Calculated properties

| Formula | Symmetry | Case | Theory | Remark | Result |
|---|---|---|---|---|---|
| YAl<sub>3</sub>N<sub>4</sub> | Cm | substitutional arsenic impurity at the yttrium site (As<sub>Y</sub>), alloy with an ordered atomic arrangement | DFT-r2SCAN | this charge state isn't settled | distance between As and its nearest neighbor N in the +2 charge state 1.79 angstrom; Δr(As) from the lattice site, q = +2 0.03 angstrom; distance between As and its nearest neighbor N in the +1 charge state 1.85 angstrom; Δr(As) from the lattice site, q = +1 0.07 angstrom; distance between As and its nearest neighbor N in the 0 charge state 1.86 angstrom; Δr(As) from the lattice site, q = 0 0.10 angstrom |
| sinoite (disilicon dinitride oxide) | - | substitutional arsenic impurity at the nitrogen site (As<sub>N</sub>) | DD-RSH-CAM | - | distance between As and its nearest neighbor N in the +4 charge state 2.02 angstrom; Δr(As) from the lattice site, q = +4 3.19 angstrom; distance between As and its nearest neighbor N in the +3 charge state 2.08 angstrom; Δr(As) from the lattice site, q = +3 1.57 angstrom; distance between As and its nearest neighbor N in the +2 charge state 2.10 angstrom; Δr(As) from the lattice site, q = +2 1.49 angstrom |
| h-BN | P63/mmc | interstitial As | DFT-HSE06 | - | distance between As and its nearest neighbor N in the +3 charge state 1.98 angstrom; distance between As and its nearest neighbor N in the +2 charge state 2.03 angstrom; distance between As and its nearest neighbor N in the +1 charge state 2.22 angstrom; distance between As and its nearest neighbor N in the 0 charge state 2.04 angstrom; distance between As and its nearest neighbor N in the -1 charge state 2.01 angstrom; distance between As and its nearest neighbor B in the -2 charge state 2.07 angstrom |
| ordered Ga<sub>0.125</sub>Al<sub>0.875</sub>N | Cm | arsenic at an interstitial site (As<sub>i</sub>), alloy with an ordered atomic arrangement | DFT-HSE06 | this charge state isn't settled | distance between As and its nearest neighbor N in the +5 charge state 1.77 angstrom; distance between As and its nearest neighbor N in the +3 charge state 1.87 angstrom; distance between As and its nearest neighbor N in the 0 charge state 1.77 angstrom; distance between As and its nearest neighbor N in the -1 charge state 1.85 angstrom |
| beta-Si3N4 | P63/m | As on Si's site | DFT-HSE06 | this charge state isn't settled | distance between As and its nearest neighbor N in the +1 charge state 1.77 angstrom; Δr(As) from the lattice site, q = +1 0.02 angstrom; distance between As and its nearest neighbor N in the -1 charge state 1.85 angstrom; Δr(As) from the lattice site, q = -1 1.53 angstrom; distance between As and its nearest neighbor N in the -3 charge state 1.93 angstrom; Δr(As) from the lattice site, q = -3 1.93 angstrom |